r²SCAN+rVV10 run on C6H6CeNO8S [P-1] finished: electrons per atom (filled shells, N 2p) = 2.1, band centre from the valence band top (filled shells, N 2p) = -8.77 eV, electrons per atom (filled shells, H 1s) = 0.5, band centre from the valence band top (filled shells, H 1s) = -8.56 eV, electrons per atom (filled shells, Ce 5d) = 1.1, band centre from the valence band top (filled shells, Ce 5d) = -6.75 eV
r2SCAN meta-GGA run on V12GaAs3 [Pmmm] finished: electrons per atom (filled shells, V 3d) = 4.1, band centre from the Fermi level (filled shells, V 3d) = -1.48 eV, electrons per atom (filled shells, Ga 4s) = 1.2, band centre from the Fermi level (filled shells, Ga 4s) = -7.30 eV, electrons per atom (filled shells, Ga 4p) = 2.8, band centre from the Fermi level (filled shells, Ga 4p) = -2.66 eV
r2SCAN meta-GGA run on Pd7Ag [Fm-3m] finished: electrons per atom (filled shells, Pd 4d) = 9.3, band centre from the Fermi level (filled shells, Pd 4d) = -2.41 eV, electrons per atom (filled shells, Ag 4d) = 9.8, band centre from the Fermi level (filled shells, Ag 4d) = -4.15 eV
r2SCAN meta-GGA run on ZrTi2Ni4P4 [Pm] finished: electrons per atom (filled shells, Zr 4d) = 3.2, band centre from the Fermi level (filled shells, Zr 4d) = -3.45 eV, electrons per atom (filled shells, Ti 3d) = 3.0, band centre from the Fermi level (filled shells, Ti 3d) = -2.57 eV, electrons per atom (filled shells, Ni 3d) = 8.9, band centre from the Fermi level (filled shells, Ni 3d) = -2.65 eV
r2SCAN meta-GGA run on Pu2RuPt3Si4 [P-4m2] finished: electrons per atom (filled shells, Pt 5d) = 8.8, band centre from the Fermi level (filled shells, Pt 5d) = -4.73 eV, electrons per atom (filled shells, Si 3p) = 2.7, band centre from the Fermi level (filled shells, Si 3p) = -4.14 eV
r2SCAN meta-GGA run on Sr2Ir2Al [Immm] finished: electrons per atom (filled shells, Ir 5d) = 8.4, band centre from the Fermi level (filled shells, Ir 5d) = -2.25 eV, electrons per atom (filled shells, Al 3p) = 2.3, band centre from the Fermi level (filled shells, Al 3p) = -2.94 eV
r²SCAN+rVV10 run on Sr3Zn2Bi4 [C2/m] finished: electrons per atom (filled shells, Zn 3d) = 10, band centre from the Fermi level (filled shells, Zn 3d) = -7.50 eV, electrons per atom (filled shells, Bi 6s) = 1.9, band centre from the Fermi level (filled shells, Bi 6s) = -10.87 eV, electrons per atom (filled shells, Bi 6p) = 4.4, band centre from the Fermi level (filled shells, Bi 6p) = -2.17 eV
r2SCAN meta-GGA run on Sr2Pd6AuSb [C2/m] finished: electrons per atom (filled shells, Pd 4d) = 9.5, band centre from the Fermi level (filled shells, Pd 4d) = -2.57 eV, electrons per atom (filled shells, Au 5d) = 9.7, band centre from the Fermi level (filled shells, Au 5d) = -4.32 eV, electrons per atom (filled shells, Sb 5s) = 1.6, band centre from the Fermi level (filled shells, Sb 5s) = -10.21 eV